Holes in the valence band of Ca11Si4O18S in I4/mmm was studied in HSE06 + spin-orbit coupling (remark: The holes are so heavy that they may hop rather than move in bands, which the calculation assumes), where its Seebeck coefficient α for a doping density of 1e+18/cm³ at 600 K equals 791 μV K⁻¹, its Seebeck coefficient α for a doping density of 1e+19/cm³ at 600 K equals 593 μV K⁻¹, its Seebeck coefficient α for a doping density of 1e+20/cm³ at 600 K equals 394 μV K⁻¹ and its Seebeck coefficient α for a doping density of 1e+21/cm³ at 600 K equals 192 μV K⁻¹.

Within r2SCAN+rVV10, Cu3TaS4(110) (P-43m)/BiTaO4(010) (Pnna) is found to have a work of separation W_sep of 0.66 J m⁻² and an interfacial dipole of 3.69 eV.

Within r2SCAN+rVV10, Fd-3m Bi2Ir2O7(100) on Ia-3 In2O3(100) (remark: this method failed a lab check: work of separation) is found to have a work of separation W_sep of 1.18 J m⁻².

wurtz-kesterite CZSiS was studied in DFT (r2SCAN), where its hole effective mass including the polaron correction equals 1.7 m_e.